First-principles data

Q: What does r2SCAN+rVV10 give for wurtzite AlN alloyed with Ca and Ti at 8.33% and 8.33% of the cation sites, respectively ((0001) layer biaxially strained by 0%, one Al40Ca4Ti4N48 quasirandom cell, no configurational averaging)?
A: The effective coordination number of Al is 3.9, the mean bond length of Al is 1.896 Å, the effective coordination number of Ca is 4.0, the mean bond length of Ca is 2.240 Å, the effective coordination number of Ti is 4.0 and the mean bond length of Ti is 1.937 Å.

Task: estimate the ωB97M-V/SMD//B3LYP-D4 with no outer waters result for [BF2(OH)(H2O)]⁰(aq) (tetrahedral, S = 0).
Answer: lowest Wiberg bond order from B to F 0.74, highest Wiberg bond order from B to F 0.75, Wiberg bond order from B to hydroxide 0.90 and Wiberg bond order from B to water 0.50

Q: What does CCSD(T)//PBE0-D3(BJ) give for the gas-phase reaction Ni(dmap)2 → Ni(dmap)(CH3) + CH3N(CH3)CH2CHO (dmap: 1-dimethylamino-2-propoxide) (remark: not checked against measurements; a ground state's spin is unsure)?
A: The reaction enthalpy at 298 K is 274.3 kJ/mol.

Q: What does transition-state theory on rev-vdW-DF2//r2SCAN+rVV10 give for the reaction N-H* + SiH2(NEt2)2 → N-SiH(NEt2)2* + H2 (SiH2(NEt2)2 = bis(diethylamino)silane) on amorphous Si3N4 film surface with NH2 and NH site densities of 4.3 and 4.3 nm⁻², respectively (supercell area 2.33 nm², p_gas = 10 Pa) (remark: this method missed its lab check on sticking probabilities; its edge-sharing tetrahedra may be unusually reactive; one patch of a glass that a learned potential made; the slab has a lower form; with estimated vibrations)?
A: The log10 of the rate constant of the reaction from the adsorbed state in s⁻¹ (250 °C) is -0.9.

Q: What does r2SCAN meta-GGA give for interstitial I in Cu (Fm-3m) (most stable site, I takes a site of Cu and pushes that atom out, I next to 13 Cu, host Cu displaced off the lattice sites, I taken from HI with release of H2) (remark: not checked against measurements; the small cell strains the interstitial, raising its energy)?
A: The solution energy (without zero-point energy) is 6.37 eV and the solution energy (with zero-point energy) is 6.38 eV.

Q: What does RPBE//r2SCAN+rVV10 give for the etch step (*O)(*Si)(*SiH)SiH + HCl(g) → (*Si)(*SiH)SiHCl + *OH (HCl breaking the Si-O back bond; O inserted in one of its back bonds) on H-terminated Si(100)-(2×1) (one H per dimer atom) (simulation cell of 1.18 nm²) (remark: r2SCAN+rVV10 missed its lab check on barriers)?
A: The activation barrier (from the adsorbed state) is 1.01 eV, the transition-state energy (relative to the separated reactants) is 1.04 eV, the reverse barrier is 0.19 eV and the overall barrier (largest rise from any state to a later one) is 1.04 eV.

Task: estimate the HSE06 hybrid DFT result for In_Ge in free-standing puckered monolayer GeSe (remark: a lower bound, as the guest's own compounds aren't counted; not checked against measurements).
Answer: formation energy when neutral (Ge-rich, with In from solid In) 0.00 eV and formation energy when neutral (Se-rich, with In from solid In) -0.36 eV

Q: What does ωB97X-D3(BJ) give for gaseous PbCl⁺ (singlet, cation of: lead monochloride)?
A: The Pb-Cl distance is 2.336 Å.

Q: What does r2SCAN ΔSCF on r2SCAN+rVV10 geometries give for a surface Zn atom (bonded to 3 O, and to C of the adsorbate; 1.0 Å below the adsorbate-free surface's top heavy atom) beside intact adsorbed AlEt3 on bare amorphous InGaZnO4 (coverage 0.86 per nm²) (remark: its lab check passed, but had no case like this; one small patch, and a learned potential made the glass; its calibration, in a metal, may not carry over; at best metastable, as a reacted form is lower)?
A: The core-level Zn 2p3/2 binding energy (from the vacuum level of the adsorbate-free surface, calibrated to one measured line) is 1027.82 eV.

Q: What does HSE06 on r2SCAN geometries give for SiC (polytype 3C, space group F-43m, dopant Te, Si-site dopant occupancy 3.12%, concentration 1.5×10²¹ cm⁻³) (periodically repeated neutral impurity with -43m point symmetry, at the pure host's r2SCAN lattice constants, SOC not included) (remark: not checked against measurements; another form is close in energy, and other methods may prefer it)?
A: The band velocity relative to the undoped band's (corrected for the array's band folding, at the Fermi surface) is 0.99, the spectral weight kept by the unfolded band (at the Fermi surface) is 86 %, the share of the band on Te (at the Fermi surface) is 17 % and the share of the band on the replaced atom before doping (at the Fermi surface) is 2.2 %.

Task: estimate the r2SCAN+rVV10 result for a t-Hf0.5Zr0.5O2 (100) slab in vacuum (P42/nmc, 8 cation layers) (indexed on a 3.6 × 3.6 × 5.2 Å cell, Hf and Zr in alternate planes, in-plane lattice relaxed, with areas as cut, bare) (remark: not checked against measurements; the film left that phase as it relaxed, and what it became depends on the search).
Answer: mean bond length of O bound to 3 cations (at the surface) 2.13 Å and mean Bader charge of O bound to 3 cations (at the surface) -1.31 e

Task: estimate the B2GP-PLYP-D3(BJ)//ωB97X-D3(BJ) result for the MoF4(OH) + F channel of gas-phase MoF5(OH) dissociation (remark: not checked against measurements).
Answer: bond dissociation energy at 0 K 3.55 eV

Q: What does HISS give for N_O in a-In2O3 (in place of an O atom that was bonded to four In atoms at 2.15, 2.17, 2.20 and 2.33 Å) (remark: a learned potential made the glass; not checked against measurements, and a related check on crystals missed; one site in one model)?
A: The transition level below conduction band (+1/-1) is 1.03 eV and the transition level above valence band (+1/-1) is 1.81 eV.

Task: estimate the r2SCAN ΔSCF on r2SCAN+rVV10 geometries result for a C atom (bonded to 3 C; the lower in binding energy of 2 such) of gaseous 2,4-dimethyl-1,3-pentadiene (Hdmpd) (molecule in vacuo).
Answer: core-level C 1s binding energy (from the vacuum level, calibrated to one measured line) 290.22 eV, core-level C 1s binding-energy shift (relative to C bonded to 4 H in gaseous CH4) -0.62 eV, initial-state part of the C 1s shift (relative to C bonded to 4 H in gaseous CH4) 0.93 eV and final-state (screening) part of the C 1s shift (relative to C bonded to 4 H in gaseous CH4) -1.55 eV

Task: estimate the r2SCAN+rVV10 + harmonic transition-state theory on rescaled r2SCAN geometries and vibrations result for P migration by the interstitial mechanism in Ru (P63/mmc) (in the fastest direction, along [001]) (remark: not checked against measurements; the small cell strains the interstitial, raising its energy; the small cell strains the saddle, raising its energy; most of the impurity would be trapped at vacancies, so a measured diffusivity would be lower).
Answer: log10 of the diffusivity in m²/s (100 °C) -19.0, log10 of the diffusivity in m²/s (400 °C) -13.4, log10 of the diffusivity in m²/s (800 °C) -10.8, activation energy of diffusion (Arrhenius slope at 400 °C) 0.93 eV and log10 of the diffusion prefactor D0 in m²/s (400 °C) -6.4

Task: estimate the r2SCAN+rVV10 result for the reaction ZnCl2(CO)* + CO(g) → ZnCl2(CO)2* at a top Zn atom (originally bonded to 3 O) on ZnO(10-10) (wurtzite, P6_3mc, bare surface) (surface area of 1.34 nm² per cell) (remark: not checked against measurements; a state may be metastable).
Answer: reaction energy of the ligand's uptake -0.30 eV

Task: estimate the ωB97X-D3(BJ) result for gaseous Ru(EtCp)F.
Answer: dipole moment 3.75 D

Task: estimate the RPBE-D3//r2SCAN+rVV10 result for Ta(NMe2)5 adsorbed on amorphous Al2O3 with 7.2 F per nm² (coverage 0.45 per nm², intact) (remark: not checked against measurements; partly dissociated, with a bond stretched by over 18%; one small patch, and a learned potential made the glass; the surface is metastable, as it has a lower form; a bond of the surface opens).
Answer: adsorption energy (negative if bound) -1.65 eV

Q: What does r2SCAN-D4/SMD//B3LYP-D4 with no outer waters give for the aqueous conversion of [Zr(NCS)(OH)3(H2O)2] (distorted octahedral, singlet, ligand bound by 1 N) to [Zr(NCS)(OH)3(H2O)3] (capped octahedral, singlet, ligand bound by 1 N) (balanced by liquid water; ligand, in any protonation state: thiocyanate) (remark: not checked against measurements)?
A: The standard Gibbs energy change at 25 °C is 30.1 kJ/mol.

Task: estimate the transition-state theory on HSE06-D3(BJ)//r2SCAN+rVV10 result for ethanol adsorbed on methylated a-SiO2 (SiOCH model) with 2.8 Si-CH3 and 1.4 OH per nm² (supercell area 1.45 nm², p_gas = 10 Pa) (remark: not checked against measurements; one patch of a glass that a learned potential made; the slab may have a lower form).
Answer: log10 of the equilibrium fractional coverage by the intact molecule, ignoring reactions (250 °C) -5.6

Q: What does PBE0-D3(BJ)//ωB97X-D3(BJ) give for gaseous ZnF(NH2) (name: amidofluorozinc) (remark: not checked against measurements)?
A: The vertical ionization energy is 9.94 eV, the adiabatic ionization energy is 9.51 eV, the adiabatic electron affinity is 0.29 eV and the anion vertical detachment energy is 1.38 eV.

Task: estimate the optB88-vdW//rev-vdW-DF2 result for CH3C(CH)O(ads) → CH3C(C)O(ads) + H(ads) on the Ni(111) surface (remark: not checked against measurements).
Answer: reaction energy (each species adsorbed separately) 0.02 eV

Task: estimate the HISS + transition-state theory with a kT/h prefactor result for a Ge dangling bond (backed by three Ge) near the interface of GeO2 on Ge(001) (1.5 Å into the Ge from interface 2, total charge +1, reaction: Ge-H + H in a bond of the channel → bare Ge + H2) (remark: one path at one site in one model; the reactants have a lower arrangement; not checked against measurements).
Answer: log10 of the zero-point-corrected forward rate per second (at 125 °C) 2.2 and log10 of the zero-point-corrected forward rate per second (at 400 °C) 6.8

Q: What does r2SCAN on r2SCAN+rVV10 geometries give for an N atom (in C6H18N3Sn; bonded to 2 C and Sn) of reacted Sn(NMe2)4 (split into C6H18N3Sn (on Ti) and C2H6N (on Ti)) on clean TiN(100) (areal coverage of 0.86 per square nanometer) (remark: other products may be lower)?
A: The Bader charge of N (ground state) is -1.30 e.